Simulation summary

DFT-LDA gives the layered Ruddlesden-Popper perovskite Sr₃Zr₂O₇ ((001) film at 0% biaxial strain, space group Cmc21, the ideal Ruddlesden-Popper cell's axes a ≤ b, single domain at 0 K and fixed strain) (remark: not checked against measurements) an average static dielectric constant of 25.5, a static dielectric constant perpendicular to the film of 18.2, a static dielectric constant along a of 29.1, a static permittivity in the b direction of 29.1 and a static permittivity parallel to the c axis of 18.2.
DFT (PBEsol) gives polar o-Hf₀.₅Zr₀.₅O₂ with 3.12% of the cations replaced by Zn and 1.56% of the O sites left vacant as compensation ((001) layer biaxially strained by 0%, one Zr₁₆Hf₁₅ZnO₆₃ quasirandom cell, no configurational averaging) (remark: not checked against measurements) a mean strain-clamped static permittivity, electronic plus ionic of 24.3, an out-of-plane static relative permittivity of the film, strain-clamped of 25.6, an ε_∞ (mean) of 5.29, an ε_aa(0) at fixed strain, a being the long axis of 21.1, a clamped static relative permittivity along b of 26.2 and a static dielectric tensor component ε_33 at fixed strain, with 3 along the polar axis c of 25.6.
DFT-LDA gives the tetragonal polymorph of HfO₂ (P42/nmc) with 3.12% of its cation sites taken by Gd and 3.12% by Ta (fully relaxed, single Hf₃₀GdTaO₆₄ SQS) (remark: the same calculation in r2SCAN+rVV10 missed its lab check; the cell is held, and may deform if free; linear only in small fields) a mean strain-clamped static permittivity, electronic plus ionic of 62.1, a lowest principal low-frequency permittivity at constant strain, electronic plus ionic of 19.3, an intermediate principal value of the clamped static dielectric tensor of 78.1 and a maximum principal static dielectric constant, strain-clamped of 88.9.
DFT (PBEsol) gives Ce-doped tetragonal HfO₂ (P42/nmc) with 6.25% of the cation sites substituted (ε_xx = ε_yy = -3% referred to the polar phase's (001) plane, this phase's own lowest-energy orientation, one SQS realization, Hf₃₀Ce₂O₆₄) (remark: the same calculation in r2SCAN+rVV10 missed its lab check; functionals disagree widely) a mean strain-clamped static permittivity, electronic plus ionic of 52.8, a through-thickness static dielectric constant κ at constant strain, for a film with its fourfold axis along the normal of 18.9, a lowest principal low-frequency permittivity at constant strain, electronic plus ionic of 18.9, an intermediate principal value of the clamped static dielectric tensor of 57.9 and a maximum principal static dielectric constant, strain-clamped of 81.5.
DFT-LDA predicts that the P21/c monoclinic phase of HfO₂ with Ti dopants occupying 3.12% of cation sites (fully relaxed, single Hf₃₁TiO₆₄ SQS) has a mean strain-clamped static permittivity, electronic plus ionic of 18.0, a lowest principal low-frequency permittivity at constant strain, electronic plus ionic of 14.5, an intermediate principal value of the clamped static dielectric tensor of 18.7 and a maximum principal static dielectric constant, strain-clamped of 20.9.
r2SCAN meta-GGA gives Hf₀.₅Zr₀.₅O₂ in the polar orthorhombic Pca2_1 phase ((001) layer biaxially strained by -2%, one Hf₁₆Zr₁₆O₆₄ quasirandom cell, no configurational averaging) (remark: not checked against measurements) a mean strain-clamped static permittivity, electronic plus ionic of 21.9, an out-of-plane static relative permittivity of the film, strain-clamped of 23.4, an ε_∞ (mean) of 4.89, an ε_aa(0) at fixed strain, a being the long axis of 19.2, a clamped static relative permittivity along b of 23.0 and a static dielectric tensor component ε_33 at fixed strain, with 3 along the polar axis c of 23.4.
r²SCAN+rVV10 with PBEsol's Born charges and ε∞ predicts that perovskite CaTiO3 with 4 Hf for Ti in 8 formula units (one quasi-random cell, stress-free, space group P1, pseudocubic axes a ≤ b ≤ c, single domain at 0 K and fixed strain) (remark: this method missed its lab check; the cell is polar, so this may be a frozen ferroelectric's response; r2SCAN+rVV10 overestimates undoped CaTiO3's permittivity) has an average static dielectric constant of 43.1, a static dielectric constant along a of 49.7, a static permittivity in the b direction of 42.8 and a static permittivity parallel to the c axis of 36.8.
DFT-LDA predicts that gallium-doped tetragonal Hf₀.₅Zr₀.₅O₂ (space group P42/nmc) with Ga on 6.25% of its cation sites and compensating vacancies on 1.56% of its O sites (ε_xx = ε_yy = 0% referred to the polar phase's (001) plane, this phase's own lowest-energy orientation, one SQS realization, Hf₁₅Zr₁₅Ga₂O₆₃) (remark: the same calculation in r2SCAN+rVV10 missed its lab check; the tetragonal cell is distorted, and is tetragonal only on average) has a mean strain-clamped static permittivity, electronic plus ionic of 40.0, an out-of-plane static permittivity at fixed strain, fourfold axis in plane of 49.4, a lowest principal low-frequency permittivity at constant strain, electronic plus ionic of 19.6, an intermediate principal value of the clamped static dielectric tensor of 48.4 and a maximum principal static dielectric constant, strain-clamped of 52.2.
r²SCAN+rVV10 predicts that ZrO₂ with the monoclinic P21/c structure, Cd acceptors on 3.12% of the cation sublattice, O-site vacancies (1.56%) providing charge compensation (fully relaxed, single Zr₃₁CdO₆₃ SQS) has a mean strain-clamped static permittivity, electronic plus ionic of 19.6, a lowest principal low-frequency permittivity at constant strain, electronic plus ionic of 16.1, an intermediate principal value of the clamped static dielectric tensor of 20.6 and a maximum principal static dielectric constant, strain-clamped of 21.9.
DFT (PBEsol) predicts that aluminum-doped tetragonal Hf₀.₅Zr₀.₅O₂ (space group P42/nmc) with Al on 12.5% of its cation sites and compensating vacancies on 3.12% of its O sites (ε_xx = ε_yy = -2% referred to the polar phase's (001) plane, this phase's own lowest-energy orientation, one SQS realization, Hf₁₄Zr₁₄Al₄O₆₂) (remark: the same calculation in r2SCAN+rVV10 missed its lab check; the tetragonal cell is distorted, and is tetragonal only on average) has a mean strain-clamped static permittivity, electronic plus ionic of 27.8, a through-thickness static dielectric constant κ at constant strain, for a film with its fourfold axis along the normal of 22.5, a lowest principal low-frequency permittivity at constant strain, electronic plus ionic of 21.9, an intermediate principal value of the clamped static dielectric tensor of 27.4 and a maximum principal static dielectric constant, strain-clamped of 34.1.
DFT-LDA predicts that P21/c HfO₂ (epitaxial constraint: polar phase (011), biaxial strain +1%, orientation chosen by lowest energy for this phase) (remark: not checked against measurements) has a mean strain-clamped static permittivity, electronic plus ionic of 19.0, a static permittivity normal to the film (at fixed strain, with its long axis in the film's plane and its twofold axis at about 45° to the film's normal) of 20.9, an ε_∞ (mean) of 5.06, a lowest principal low-frequency permittivity at constant strain, electronic plus ionic of 14.5, an intermediate principal value of the clamped static dielectric tensor of 20.8 and a maximum principal static dielectric constant, strain-clamped of 21.7.
DFT-LDA predicts that ZrO₂:Ti (Pca2₁, Ti on 6.25% of cation sites) ((001) layer biaxially strained by +3%, one Zr₃₀Ti₂O₆₄ quasirandom cell, no configurational averaging) (remark: not checked against measurements) has a mean strain-clamped static permittivity, electronic plus ionic of 30.2, an out-of-plane static relative permittivity of the film, strain-clamped of 31.1, an ε_∞ (mean) of 5.59, an ε_aa(0) at fixed strain, a being the long axis of 23.7, a clamped static relative permittivity along b of 35.9 and a static dielectric tensor component ε_33 at fixed strain, with 3 along the polar axis c of 31.1.
DFT (PBEsol) predicts that Ce-doped tetragonal ZrO₂ (P42/nmc) with 12.5% of the cation sites substituted (ε_xx = ε_yy = +2% referred to the polar phase's (001) plane, this phase's own lowest-energy orientation, one SQS realization, Zr₂₈Ce₄O₆₄) (remark: the same calculation in r2SCAN+rVV10 missed its lab check; the tetragonal cell is distorted, and is tetragonal only on average) has a mean strain-clamped static permittivity, electronic plus ionic of 21.3, an out-of-plane static permittivity at fixed strain, fourfold axis in plane of 22.8, a lowest principal low-frequency permittivity at constant strain, electronic plus ionic of 17.4, an intermediate principal value of the clamped static dielectric tensor of 22.9 and a maximum principal static dielectric constant, strain-clamped of 23.6.
DFT (PBEsol) predicts that tetragonal (P42/nmc) ZrO2 with Dy on 18.8% of the cation sites and compensating vacancies on 4.69% of the O sites (stress-free, one quasi-random Zr26Dy6O61 cell) (remark: the same calculation in r2SCAN+rVV10 missed its lab check; the tetragonal cell is distorted, and is tetragonal only on average; nearer to cubic than to tetragonal) has a mean strain-clamped static permittivity, electronic plus ionic of 35.6, a lowest principal low-frequency permittivity at constant strain, electronic plus ionic of 33.4, an intermediate principal value of the clamped static dielectric tensor of 35.7 and a maximum principal static dielectric constant, strain-clamped of 37.7.
r²SCAN+rVV10 gives polar orthorhombic (Pca21) ZrO2 with Sc on 6.25% of the cation sites and compensating vacancies on 1.56% of the O sites ((111) film at -3% biaxial strain, one quasi-random Zr30Sc2O63 cell) (remark: not checked against measurements) a mean strain-clamped static permittivity, electronic plus ionic of 24.1, an out-of-plane static relative permittivity of the film, strain-clamped of 24.8, an ε_∞ (mean) of 5.02, an ε_aa(0) at fixed strain, a being the long axis of 19.8, a clamped static relative permittivity along b of 23.7 and a static dielectric tensor component ε_33 at fixed strain, with 3 along the polar axis c of 28.6.
DFT-LDA gives tetragonal (P42/nmc) ZrO2 with Ge on 9.38% of the cation sites (stress-free, one quasi-random Zr29Ge3O64 cell) (remark: the same calculation in r2SCAN+rVV10 missed its lab check; the cell is held, and may deform if free) a mean strain-clamped static permittivity, electronic plus ionic of 30.7, a lowest principal low-frequency permittivity at constant strain, electronic plus ionic of 27.3, an intermediate principal value of the clamped static dielectric tensor of 27.9 and a maximum principal static dielectric constant, strain-clamped of 37.0.
DFT-LDA predicts that polar o-ZrO₂ with 3.12% of the cations replaced by Ni and 1.56% of the O sites left vacant as compensation (fully relaxed, single Zr₃₁NiO₆₃ SQS) has a mean strain-clamped static permittivity, electronic plus ionic of 24.2, an ε_aa(0) at fixed strain, a being the long axis of 20.9, a clamped static relative permittivity along b of 25.9 and a static dielectric tensor component ε_33 at fixed strain, with 3 along the polar axis c of 25.6.
r2SCAN meta-GGA predicts that monoclinic (P21/c) HfO2 with Lu on 12.5% of the cation sites and compensating vacancies on 3.12% of the O sites (stress-free, one quasi-random Hf28Lu4O62 cell) has a mean strain-clamped static permittivity, electronic plus ionic of 16.8, a lowest principal low-frequency permittivity at constant strain, electronic plus ionic of 14.4, an intermediate principal value of the clamped static dielectric tensor of 17.3 and a maximum principal static dielectric constant, strain-clamped of 18.8.
r²SCAN+rVV10 predicts that calcium-doped tetragonal HfO₂ (space group P42/nmc) with Ca on 3.12% of its cation sites and compensating vacancies on 1.56% of its O sites (fully relaxed, single Hf₃₁CaO₆₃ SQS) (remark: this method missed its lab check; linear only in small fields; functionals disagree widely) has a mean strain-clamped static permittivity, electronic plus ionic of 61.4, a lowest principal low-frequency permittivity at constant strain, electronic plus ionic of 19.4, an intermediate principal value of the clamped static dielectric tensor of 68.1 and a maximum principal static dielectric constant, strain-clamped of 96.9.
r2SCAN meta-GGA predicts that Si-doped tetragonal Hf₀.₅Zr₀.₅O₂ (P42/nmc) with 6.25% of the cation sites substituted (ε_xx = ε_yy = -2% referred to the polar phase's (111) plane, this phase's own lowest-energy orientation, one SQS realization, Hf₁₅Zr₁₅Si₂O₆₄) (remark: the same calculation in r2SCAN+rVV10 missed its lab check; the tetragonal cell is distorted, and is tetragonal only on average) has a mean strain-clamped static permittivity, electronic plus ionic of 27.0, a static ε_zz at fixed strain, z along the film normal and the fourfold axis at about 55° to z of 24.9, a lowest principal low-frequency permittivity at constant strain, electronic plus ionic of 19.4, an intermediate principal value of the clamped static dielectric tensor of 25.6 and a maximum principal static dielectric constant, strain-clamped of 36.1.
r²SCAN+rVV10 gives polar o-Hf₀.₅Zr₀.₅O₂ with 6.25% of the cations replaced by Lu and 1.56% of the O sites left vacant as compensation ((111) layer biaxially strained by -2%, one Hf₁₅Zr₁₅Lu₂O₆₃ quasirandom cell, no configurational averaging) (remark: not checked against measurements) a mean strain-clamped static permittivity, electronic plus ionic of 21.7, an out-of-plane static relative permittivity of the film, strain-clamped of 22.3, an ε_∞ (mean) of 4.84, an ε_aa(0) at fixed strain, a being the long axis of 18.8, a clamped static relative permittivity along b of 22.5 and a static dielectric tensor component ε_33 at fixed strain, with 3 along the polar axis c of 23.7.
DFT (PBEsol) gives anatase-structured TiO₂–SnO₂ ordered as a (001) superlattice (3 and 1 cation planes in turn, stress-free, space group P-4m2, the ideal anatase cell's axes a ≤ b, single domain at 0 K and fixed strain) (remark: the same calculation in r2SCAN+rVV10 missed its lab check) an average static dielectric constant of 51.0, a static dielectric constant along the stacking direction of 18.7, a static dielectric constant along a of 67.2, a static permittivity in the b direction of 67.2 and a static permittivity parallel to the c axis of 18.7.
DFT (PBEsol) predicts that scandium-doped tetragonal HfO₂ (space group P42/nmc) with Sc on 12.5% of its cation sites and compensating vacancies on 3.12% of its O sites (ε_xx = ε_yy = +2% referred to the polar phase's (111) plane, this phase's own lowest-energy orientation, one SQS realization, Hf₂₈Sc₄O₆₂) (remark: the same calculation in r2SCAN+rVV10 missed its lab check; the tetragonal cell is distorted, and is tetragonal only on average) has a mean strain-clamped static permittivity, electronic plus ionic of 27.1, a static ε_zz at fixed strain, z along the film normal and the fourfold axis at about 55° to z of 23.7, a lowest principal low-frequency permittivity at constant strain, electronic plus ionic of 20.5, an intermediate principal value of the clamped static dielectric tensor of 29.5 and a maximum principal static dielectric constant, strain-clamped of 31.3.
r2SCAN meta-GGA predicts that Hf₀.₂₅Zr₀.₇₅O₂ in the polar orthorhombic phase (space group Pca2_1, No. 29) with uncompensated V_O on 3.12% of O sites (fully relaxed, single Zr₂₄Hf₈O₆₂ SQS) (remark: not checked against measurements) has a mean strain-clamped static permittivity, electronic plus ionic of 24.7, an ε_∞ (mean) of 5.39, an ε_aa(0) at fixed strain, a being the long axis of 21.5, a clamped static relative permittivity along b of 26.6 and a static dielectric tensor component ε_33 at fixed strain, with 3 along the polar axis c of 25.9.